compound	case	method	remark	result
formation of Rh(SiH3)(CO)4 from RhH(CO)4 and SiH2 via gas-phase insertion	-	PBE0-D3(BJ)//ωB97X-D3(BJ)	the same calculation in ωB97M-V missed its lab check on activation energies; a lower saddle may exist	H(TS) − ΣH(isolated starting reactants) at 298 K for step 2 of 2 on the singlet path -89.5 kJ/mol
vapor-phase ligand metathesis of ScCl3 with SiH2Cl2 giving ScHCl2 and SiHCl3	-	PW6B95-D3(BJ)//ωB97X-D3(BJ)	not checked against measurements	H(TS) − ΣH(isolated starting reactants) at 298 K for step 1 of 2 on the singlet path 36.1 kJ/mol
gas-phase ligand exchange MoH2Cp2 + AlH3 → MoH3Cp + AlH2Cp	-	r2SCAN-D4//ωB97X-D3(BJ)	not checked against measurements	H(TS) − ΣH(isolated starting reactants) at 298 K for step 2 of 2 on the singlet path 3.4 kJ/mol
silyl-transfer reaction WO2Cl2 + Si2H6 → WO2(SiH3)Cl + SiH3Cl in the gas phase	-	PBE0-D3(BJ)//ωB97X-D3(BJ)	not checked against measurements; DFT didn't confirm the whole path; part of the path wasn't followed, so the barrier may be higher	Δ‡H at 298 K referenced to the separated reactants (singlet reaction path) 130.3 kJ/mol
vapor-phase ligand metathesis of TiI4 with Al(C2H5)3 giving Ti(C2H5)I3 and Al(C2H5)2I	-	r2SCAN-D4//ωB97X-D3(BJ)	not checked against measurements	H(TS) − ΣH(isolated starting reactants) at 298 K for step 2 of 2 on the singlet path 13.3 kJ/mol
formation of MoO2(SiCl2I)I from MoO2I2 and SiCl2 via gas-phase insertion	-	CCSD(T)//ωB97X-D3(BJ)	the same calculation in ωB97M-V missed its lab check on activation energies; a lower saddle may exist; its basis overbinds saddles with such heavy atoms, so the barrier is probably too low	H(TS) − ΣH(isolated starting reactants) at 298 K for step 2 of 2 on the singlet path -71.4 kJ/mol
vapor-phase ligand metathesis of HfF4 with SiH2Cl2 giving HfHF3 and SiHCl2F	-	ωB97M-V//ωB97X-D3(BJ)	not checked against measurements	H(TS) − ΣH(isolated starting reactants) at 298 K for step 1 of 2 on the singlet path 61.8 kJ/mol
the gas-phase silylation Rh(CH2CHCH2)(CO)2 + Si2H6 → Rh(SiH3)(CO)2 + SiH3CH2CHCH2	-	r2SCAN-D4//ωB97X-D3(BJ)	not checked against measurements	H(TS) − ΣH(isolated starting reactants) at 298 K for step 2 of 2 on the singlet path 13.4 kJ/mol
vapor-phase ligand metathesis of IrF6 with SiH2I2 giving IrF5I and SiH2FI	-	ωB97M-V//ωB97X-D3(BJ)	not checked against measurements; one step's saddle wasn't found in DFT; strong spin-orbit coupling is left out	transition-state enthalpy at 298 K (relative to the separated reactants, quartet path, step 2 of 2) -76.8 kJ/mol
the gas-phase reaction Al(CH3)3 + Si(OH)3(Si(OH)3) → Al(Si(OH)3)(CH3)2 + Si(OH)3(CH3)	second reactant: a molecular model of an oxygen vacancy, which is an Si-Si bond; surface modeled: silica	PBE0-D3(BJ)//ωB97X-D3(BJ)	not checked against measurements; another of the model's groups binds in the highest saddle, which may lie too low	H(TS) − ΣH(isolated starting reactants) at 298 K for step 1 of 2 on the singlet path 22.6 kJ/mol
the gas-phase ligand exchange Ti(CH3)Cl3 + AlH3 → TiHCl3 + AlH2(CH3)	-	ωB97M-V//ωB97X-D3(BJ)	not checked against measurements; a lower saddle may exist	H(TS) − ΣH(isolated starting reactants) at 298 K for step 2 of 2 on the singlet path -37.3 kJ/mol
MoOCl4 + BCl3 → Mo(BCl2O)Cl5 (addition, gas phase)	-	PW6B95-D3(BJ)//ωB97X-D3(BJ)	not checked against measurements	H(TS) − ΣH(isolated starting reactants) at 298 K for step 2 of 2 on the singlet path 28.6 kJ/mol
vapor-phase oxidative addition (OA) step MoCl4 + H2 → MoH2Cl4	-	PW6B95-D3(BJ)//ωB97X-D3(BJ)	the same calculation in ωB97M-V missed its lab check on activation energies; part of the path wasn't followed, so the barrier may be higher	Δ‡H at 298 K referenced to the separated reactants (singlet reaction path) 200.6 kJ/mol
PtCl2(CO) + N2O → PtOCl2(CO) + N2 (O transfer, gas phase)	-	ωB97M-V//ωB97X-D3(BJ)	this method missed its lab check on activation energies; strong spin-orbit coupling is left out	relative enthalpy of the triplet transition state for step 2 of 2 at 298 K (separated reactants = 0) 179.1 kJ/mol
vapor-phase ligand metathesis of MoBr4 with AlH3 giving MoHBr3 and AlH2Br	-	PBE0-D3(BJ)//ωB97X-D3(BJ)	not checked against measurements; the saddle lies below the separated products; part of the path wasn't followed, so the barrier may be higher	transition-state enthalpy at 298 K (relative to the separated reactants, triplet path) -68.5 kJ/mol
gas-phase proton-transfer reaction IrF6 + N2H4 → Ir(NH2NH)F5 + HF	-	PW6B95-D3(BJ)//ωB97X-D3(BJ)	the same calculation in ωB97M-V missed its lab check on activation energies; spin-contaminated; one step's saddle wasn't found in DFT; strong spin-orbit coupling is left out	transition-state enthalpy at 298 K (relative to the separated reactants, doublet path, step 1 of 2) -112.3 kJ/mol
gas-phase ligand exchange TiCpCl3 + Al(CH3)3 → Ti(CH3)CpCl2 + Al(CH3)2Cl	-	PW6B95-D3(BJ)//ωB97X-D3(BJ)	not checked against measurements	H(TS) − ΣH(isolated starting reactants) at 298 K for step 1 of 2 on the singlet path -13.9 kJ/mol
gas-phase abstraction pathway from CoCl2 + SiH3 to CoCl + SiH3Cl	-	r2SCAN-D4//ωB97X-D3(BJ)	the same calculation in ωB97M-V missed its lab check on activation energies; the saddle lies below the separated products; part of the path wasn't followed, so the barrier may be higher	transition-state enthalpy at 298 K (relative to the separated reactants, triplet path) -147.6 kJ/mol
MoO2I2 + NH3 → Mo(NH2O)(OH)I2 (addition, gas phase)	-	r2SCAN-D4//ωB97X-D3(BJ)	not checked against measurements; part of the path wasn't followed, so the barrier may be higher	relative enthalpy of the triplet transition state for step 2 of 2 at 298 K (separated reactants = 0) 306.2 kJ/mol
vapor-phase ligand metathesis of RhCl(CO)2 with BH3 giving RhH(CO)2 and BH2Cl	-	CCSD(T)//ωB97X-D3(BJ)	not checked against measurements; its basis overbinds saddles with such heavy atoms, so the barrier is probably too low	H(TS) − ΣH(isolated starting reactants) at 298 K for step 2 of 2 on the singlet path -127.9 kJ/mol
gas-phase ligand exchange Mo(CH2CHCH2)Cp(CO)2 + Zn(C2H5)2 → Mo(C2H5)Cp(CO)2 + Zn(CH2CHCH2)(C2H5)	-	ωB97M-V//ωB97X-D3(BJ)	not checked against measurements	H(TS) − ΣH(isolated starting reactants) at 298 K for step 1 of 2 on the singlet path 116.0 kJ/mol
gas-phase reaction Cu(acac)2 + AlH3 → CuH(acac) + AlH2(acac)	acac: acetylacetonate	ωB97M-V//ωB97X-D3(BJ)	not checked against measurements; a far lower saddle may exist	transition-state enthalpy at 298 K (relative to the separated reactants, doublet path, step 1 of 2) -105.6 kJ/mol
vapor-phase ligand metathesis of SiCl4 with AlH3 giving SiHCl3 and AlH2Cl	-	ωB97M-V//ωB97X-D3(BJ)	not checked against measurements	H(TS) − ΣH(isolated starting reactants) at 298 K for step 2 of 2 on the singlet path 9.5 kJ/mol
protonolysis reaction PtCl2(CO)2 + CH3CH(CH3)OH → Pt(CH3CH(CH3)O)Cl(CO)2 + HCl in the gas phase	-	PBE0-D3(BJ)//ωB97X-D3(BJ)	the same calculation in ωB97M-V missed its lab check on activation energies	H(TS) − ΣH(isolated starting reactants) at 298 K for step 2 of 2 on the singlet path 74.0 kJ/mol
gas-phase oxidative addition Mo(CH2CHCH2)Cp(CO) + Si2H6 → Mo(CH2CHCH2)(SiH3)2Cp(CO)	-	PBE0-D3(BJ)//ωB97X-D3(BJ)	the same calculation in ωB97M-V missed its lab check on activation energies; part of the path wasn't followed, so the barrier may be higher	H(TS) − ΣH(isolated starting reactants) at 298 K for step 1 of 2 on the singlet path -11.6 kJ/mol
gas-phase ligand exchange Ir(EtCp)(chd) + AlH3 → IrH(chd) + AlH2(EtCp)	chd: 1,3-cyclohexadiene	ωB97M-V//ωB97X-D3(BJ)	not checked against measurements	H(TS) − ΣH(isolated starting reactants) at 298 K for step 1 of 2 on the singlet path 39.0 kJ/mol
the gas-phase ligand exchange Ru(Me-amd)2(CO)2 + Al(CH3)3 → Ru(Me-amd)(CH3)(CO)2 + Al(Me-amd)(CH3)2	Me-amd: N,N'-dimethylacetamidinate	PBE0-D3(BJ)//ωB97X-D3(BJ)	not checked against measurements	H(TS) − ΣH(isolated starting reactants) at 298 K for step 2 of 2 on the singlet path -76.5 kJ/mol
gas-phase reaction CoCp(CO)2 + Si(CH3)(OSiH3)3 → Co(CH3)(CO)2 + Si(OSiH3)3(cyclo[CHCHCHCHCH])	second reactant: a molecular model of a methyl; surface modeled: a low-k organosilicate	r2SCAN-D4//ωB97X-D3(BJ)	not checked against measurements	H(TS) − ΣH(isolated starting reactants) at 298 K for step 2 of 2 on the singlet path 247.2 kJ/mol
the gas-phase reaction Ru(C2H5)Cp(CO)2 + SiCl(OSiH3)3 → RuCpCl(CO)2 + Si(OSiH3)3(CH2CH3)	second reactant: a molecular model of a chloride; surface modeled: silica	ωB97M-V//ωB97X-D3(BJ)	not checked against measurements	H(TS) − ΣH(isolated starting reactants) at 298 K for step 2 of 2 on the singlet path 113.8 kJ/mol
the gas-phase ligand exchange MoO2Cl2 + Al(N(CH3)2)3 → MoO2(N(CH3)2)Cl + Al(N(CH3)2)2Cl	-	PBE0-D3(BJ)//ωB97X-D3(BJ)	not checked against measurements	H(TS) − ΣH(isolated starting reactants) at 298 K for step 1 of 2 on the singlet path -58.0 kJ/mol
gas-phase reaction HCl + Si(NH2)4 → NH3 + SiCl(NH2)3	second reactant: a molecular model of an amino group; surface modeled: silicon nitride	PW6B95-D3(BJ)//ωB97X-D3(BJ)	not checked against measurements	H(TS) − ΣH(isolated starting reactants) at 298 K for step 2 of 2 on the singlet path -19.1 kJ/mol
gas-phase abstraction pathway from CoCl2 + CH3 to CoCl + CH3Cl	-	PW6B95-D3(BJ)//ωB97X-D3(BJ)	the same calculation in ωB97M-V missed its lab check on activation energies; the saddle lies below the separated products; part of the path wasn't followed, so the barrier may be higher	transition-state enthalpy at 298 K (relative to the separated reactants, triplet path) 2.3 kJ/mol